monoclinic Sc3Al2InN6 (scandium aluminum indium nitride) in Cm | LDA (remark: doubtful) | electron effective mass m*: 0.27 m_e